r2SCAN+rVV10 gives Hg2 S2 Se2 Si1 in C2, #5 (remark: the crystal is unstable) an energy given off on taking up O2 of 7.33 eV per molecule.

r2SCAN+rVV10 gives Se1 Si1 Y2 in Cmcm, #63 (remark: the crystal is unstable) an energy given off on taking up O2 of 12.19 eV per molecule.

r2SCAN meta-GGA gives ScTi2N3 in P-3m1 (species: O2) an energy given off on taking up O2 of 8.04 eV per molecule and a mass that the first step takes up as O2 of 2.6 %.

r2SCAN+rVV10 gives Sc2 Se1 Si1 in Cmcm, #63 an energy given off on taking up O2 of 11.33 eV per molecule and a mass that the first step takes up as O2 of 2.0 %.

HSEsol gives Bi1 Sb1 Te1 in P3m1, #156 (remark: the crystal is unstable) an energy given off on taking up O2 of 4.47 eV per molecule.

r2SCANh gives Cd3 Li1 Rb1 S4 in Cm, #8 (remark: the crystal is unstable) an energy given off on taking up O2 of 4.97 eV per molecule.

r2SCAN meta-GGA gives As1 Cd1 P1 in I2<sub>1</sub>2<sub>1</sub>2<sub>1</sub>, #24 (remark: the crystal is unstable) an energy given off on taking up O2 of 6.44 eV per molecule.

r2SCAN+rVV10 gives thallium gallium ditelluride in I4/mcm, #140 an energy given off on taking up O2 of 5.54 eV per molecule and a mass that the first step takes up as O2 of 4.5 %.

r2SCAN meta-GGA predicts that OsAsP in P2/m (remark: the crystal is unstable) has an energy given off on taking up O2 of 5.30 eV per molecule.

r2SCAN meta-GGA gives cadmium tetraphosphide in P2<sub>1</sub>/c, #14 an energy given off on taking up O2 of 6.29 eV per molecule and a mass that the first step takes up as O2 of 40.6 %.

r2SCAN meta-GGA gives niobium monophosphide in I4<sub>1</sub>md, #109 an energy given off on taking up O2 of 6.66 eV per molecule and a mass that the first step takes up as O2 of 64.6 %.

r2SCAN+rVV10 predicts that Ga2GeSe in I-42d has an energy given off on taking up O2 of 7.18 eV per molecule and a mass that the first step takes up as O2 of 5.5 %.

r2SCAN meta-GGA predicts that ZnIn2SnP4 in I-4 has an energy given off on taking up O2 of 6.39 eV per molecule and a mass that the first step takes up as O2 of 23.8 %.